Computed values

[optB88-vdW//r²SCAN+rVV10] pristine Cu(111), reaction [C4H9S]* + AlCl3 → Cl* + [C4H9S]AlCl2 at a full inhibitor layer of butanethiol (bound by BuSH → C4H9S* + ½ H2; 6.1 per nm²), 1.48 nm² supercell (remark: not checked against measurements): ΔETS (vs. separated reactants) = 1.65 eV, ETS − EIS, with the adsorbed state as initial state (IS) = 2.17 eV, final-state energy with products adsorbed, relative to reactants at infinite separation = 1.57 eV, overall energy change of reaction from isolated reactants to isolated products = 1.11 eV
[r²SCAN+rVV10] amorphous Y2O3, reaction Y-O + H2O → Y-OH + H-O of one molecule with one Y-O bond, at one 3.91 Å bond picked for a low transition state, with the attacked Y bonded to 5 O, and the leaving O to 3 Y at angles of 81°, 89° and 136° to the bond (remark: this method missed its lab check on reaction energies; a learned potential made the glass; other bonds change too; the search is unsure in glasses with a metal; the molecule falls apart with no barrier; the attacked bond doesn't fully break; counted from a lower form of the glass): overall reaction energy from the free gas molecule and guest-free glass to the product (negative if downhill) = -1.26 eV
[rev-vdW-DF2 on r²SCAN+rVV10 geometries] isolated In atom on defective free-standing ML 1T-HfSe₂ (one V_Se, upper Se sublayer) (remark: the same calculation in r2SCAN+rVV10 missed its lab check): maximum binding energy over all sites, relative to the free atom (positive = bound) = 2.15 eV, ETS (through-sheet penetration, free atom = 0) = 0.65 eV, lowest-energy-site energy with respect to an adatom on the pristine monolayer = 0.06 eV, relative energy of the pass-through transition state (zero: adatom on pristine sheet) = 2.86 eV
[DD-RSH-CAM] CaF2 (space group Fm-3m), Na on Ca's site (remark: a lower state may be missing; a further charge may be stable; this method missed its lab check): max. stable charge state q = 1 e, lowest stable charge state = -1 e
[HSE06 on r²SCAN geometries] amorphous InGaZnO4, O atom (bonded to 2 In and 2 Zn; 3.37 Å from the defect) at an O vacancy (charge +2; the missing O was bonded to 2 In, 1 Ga and 1 Zn; nearest metals In at 2.3 Å, In at 2.3 Å, Zn at 2.5 Å, Ga at 2.9 Å and Ga at 3.2 Å) (remark: such values missed their lab check; a learned potential made the glass): ¹⁷O quadrupolar coupling constant C_Q = 3.46 MHz
[r²SCAN+rVV10] tetragonal ZrO₂:Ge (P42/nmc, Ge at 6.25% of cations), lattice-matched to the polar phase's (111) plane under -3% biaxial strain, own minimum-energy orientation, cation disorder from a single Zr₃₀Ge₂O₆₄ SQS (remark: not checked against measurements; the tetragonal cell is distorted, and is tetragonal only on average): orientationally averaged ε∞ = 4.97
[r²SCAN with HSE06 band edges] Si₂ON₂ (space group No. 36), F on the N site (remark: the host's gap may be too narrow; the carriers probably lie mostly on the host's atoms): (2+/0) charge transition level above the VBM = 2.64 eV, (2+/0) charge transition level below the CBM = 3.97 eV
[r²SCAN+rVV10//rev-vdW-DF2] CH2 adsorbed on Co/Si-terminated CoSi(100) (remark: the same calculation in rev-vdW-DF2 missed its lab check; the slab's lower magnetic state isn't used): ΔEf [CH₄(g)/H₂(g) reference] = 0.89 eV
[detailed balance with unit sticking on rev-vdW-DF2] BH₃ adsorbed on the Rh (111) facet (remark: this method missed its lab check on binding energies): base-10 logarithm of the desorption rate constant in s⁻¹ at 200 °C = -12.1, base-10 logarithm of the desorption rate constant in s⁻¹ at 300 °C = -7.1, base-10 logarithm of the desorption rate constant in s⁻¹ at 400 °C = -3.6
[rev-vdW-DF2] the reaction Al(N(CH3)2)3F* → Al(N(CH3)2)3* + F* on Al/Ir-terminated IrAl(110): Al-F bond length in the transition state (breaking bond) = 2.84 Å, magnitude of the TS imaginary frequency with the slab atoms held fixed = 16 cm^-1, q_Bader(ads) at the TS = -0.65 e, zero-point vibrational energy correction to the forward reaction barrier = -0.08 eV
[HSE06 + Boltzmann transport with a constant mean free path] YMgAl (space group No. 189), relaxed using the r2SCAN functional (remark: the same calculation in r2SCAN missed its lab check; the mean Hall coefficient's sign depends on the scattering that is assumed; so anisotropic that a polycrystal's value can lie far from the mean): ordinary Hall coefficient R0 at 295 K in a weak field parallel to a (negative for electron-like carriers) = -34.5 ×10⁻¹⁰ m³/C, ordinary Hall coefficient R0 in the low-field limit (T = 295 K, H ∥ c, negative for electrons) = 24.0 ×10⁻¹⁰ m³/C, orientation-averaged normal Hall coefficient at 295 K (low field, negative for n-type conduction) = -15.0 ×10⁻¹⁰ m³/C
[r²SCAN+rVV10] Si₃₆N₂₂C₂₈H₅₄ model of a-SiCN:H at 39 at% H, reaction Si-H + HF → Si-F + H2 of one molecule with one Si-H bond, at one 1.49 Å bond picked as typical, with the attacked Si bonded to 1 H and 3 C, and the leaving H to 1 Si, with the molecule beside it, before it reacts (remark: the glass is a bond-switching model): distance between the attacked Si and the leaving H = 1.49 Å, distance of the molecule's fluorine atom from the attacked silicon atom = 3.73 Å, separation between the incoming molecule's F and the transferred H = 0.96 Å, distance between the leaving H and the transferred H = 3.34 Å